Calculated properties

Ir8GeSi7 (Cm) / r²SCAN / density of states within about 0.4 eV of the Fermi level: 0.421 states/eV per atom
layered lithium nickelate (R-3m) / r²SCAN / density of states within about 0.4 eV of the Fermi level: 0.474 states/eV per atom / spin polarisation near the Fermi level: 99.84 % / largest spin moment on one atom: 0.964 μB
iron (I4/mmm) / r²SCAN / density of states within about 0.4 eV of the Fermi level: 1.062 states/eV per atom / largest spin moment on one atom: 2.394 μB; vs experiment: Fe (γ, Fm-3m): ordered moment 0.7 μB (for Fe, neutron diffraction)
Bi2Cd2O7 (Fd-3m) / DFT-LDA / density of states within about 0.4 eV of the Fermi level: 0.122 states/eV per atom
Hf2GeNbO8 (Pmm2), lattice fixed to that of Hf2ZrNbO8 / GGA-PBE (remark: doubtful) / density of states within about 0.4 eV of the Fermi level: 0.201 states/eV per atom
cubic perovskite strontium chromite / r2SCAN+rVV10 (remark: doubtful) / density of states within about 0.4 eV of the Fermi level: 0.554 states/eV per atom
Ni2Pt2GeSi (Cm), lattice fixed to that of Pt2Pd2GeSi / DFT-LDA / density of states within about 0.4 eV of the Fermi level: 0.462 states/eV per atom
Mo2NbTaC2 (P3m1), P3m1-type order, 40% pairs of dissimilar atoms / GGA-PBEsol / density of states within about 0.4 eV of the Fermi level: 0.366 states/eV per atom
TiW2CN2 (P3m1), at 2 GPa / DFT-LDA / density of states within about 0.4 eV of the Fermi level: 0.496 states/eV per atom
manganese nickel nitride (P-4m2) / TPSS / density of states within about 0.4 eV of the Fermi level: 0.802 states/eV per atom / largest spin moment on one atom: 2.706 μB
NiCoSi4 (Imma) / GGA-PBE / density of states within about 0.4 eV of the Fermi level: 0.202 states/eV per atom / energy relative to the R-3m order: -1.690 meV/atom
VTi2WO8 (C222), +3.6% [010] uniaxial strain / SCAN / density of states within about 0.4 eV of the Fermi level: 0.379 states/eV per atom / spin polarisation near the Fermi level: 69.57 % / largest spin moment on one atom: 1.970 μB
cadmium(II) oxide (P3_221), lattice fixed to that of HgO / DFT-LDA (remark: doubtful) / density of states within about 0.4 eV of the Fermi level: 0.059 states/eV per atom
Al3MgB8 (Pmmm), (001) in-plane biaxial strain of +2.4% / GGA-PBEsol / density of states within about 0.4 eV of the Fermi level: 0.117 states/eV per atom / energy relative to the unstrained cell: 14.33 meV/atom / mean in-plane stress, positive in tension: 10.46 GPa
Co4NbTi (Pmma) / r²SCAN (remark: doubtful) / density of states within about 0.4 eV of the Fermi level: 1.092 states/eV per atom / spin polarisation near the Fermi level: -9.34 % / largest spin moment on one atom: 1.561 μB
Mo3WTa2C6 (Cm), ε = +4.5% along [001], all other strain components zero / GGA-PBEsol / density of states within about 0.4 eV of the Fermi level: 0.441 states/eV per atom